compound, symmetry, case, method, remark, specific surface energy [J/m^2]
BaPr2PdO5, P4/mbm, (110) surface, r2SCAN, -, 1.41
HoSc₂Fe₉, R3̄m, (112̄3) slab, r2SCAN, -, 2.11
CsCl-type RhAl, -, (110) slab, r2SCAN, -, 1.98
ZrPdSi, Pnma, (101) surface, r2SCAN, -, 2.20
Zr3TiN4, Cmmm, (010) surface, r2SCAN, -, 1.55
HfZr₄O, C2/c, (113̄) slab, r2SCAN, -, 1.99
PrCoSbH, P4/nmm, (001) slab, r2SCAN, -, 1.11
α-NaVO₃, -, (201̄) slab, r2SCAN, -, 0.48
Ag₁₆Ga₈B₈Se₃₁S, P1, (100) slab, r2SCAN, -, 0.28
SrCu₄Au₈, I4/mmm, (310) slab, r2SCAN, -, 1.07
Ca₃PdCu, P2₁/m, (001) slab, r2SCAN, -, 0.67
Ti₄O₅, I4/m, (001) slab, PBEsol, -, 1.05
ZrTi2, P6/mmm, (11-21) surface, r2SCAN+rVV10, -, 2.28
Li₂In₂GeSe₆, Cc, (111̄) slab, r2SCAN+rVV10, -, 0.46
chalcopyrite ZnSnP2, I-42d, (001) surface, r2SCAN, may be polar, 1.06
LaMg₃Mn₂O₈, Amm2, (110) slab, r2SCAN, perhaps lowered by a distortion, 0.29
Ga₃SbTe₃, Cm, (010) slab, r2SCAN+rVV10, -, 0.48
SiC₆As₂H₁₈Cl₄, P2₁/c, (100) slab, r2SCAN+rVV10, -, 0.11
NdZn₃V₄O₁₂, Im3̄, (310) slab, r2SCAN, -, 1.28
Ba₂LuCuO₄, P4/mmm, (110) slab, r2SCAN, may be polar, 1.67
cubic perovskite BaMoO₃, Pm3̄m, (221) slab, PBEsol, -, 1.62
β-YAl3, R-3m, (01-12) surface, r2SCAN, -, 1.26
Be₂Ge₂AsP₃, C2, (111̄) slab, r2SCAN+rVV10, -, 1.21
Ba₄GeAs₄, P4̄3n, (100) slab, r2SCAN+rVV10, may be polar, 0.55
Ba₂Sn₃O₈, C2/m, (110) slab, r2SCAN, -, 0.86
LuRu3B2, P6/mmm, (11-21) surface, r2SCAN, -, 2.32
Sc2PtSi, Amm2, (110) surface, r2SCAN, -, 1.36
SrSn₂O₃, Pnma, (010) slab, r2SCAN, -, 0.36
BaIn₂P₂, P6₃/mmc, (202̄1) slab, r2SCAN+rVV10, may be polar, 0.85
AgCuCdSiS₄, I4̄, (103) slab, r2SCAN+rVV10, -, 0.64
Hf₄NbN₅, P6̄m2, (101̄0) slab, r2SCAN, -, 2.07
ZnGa₂SnP₄, I4̄2m, (102) slab, r2SCAN, -, 0.88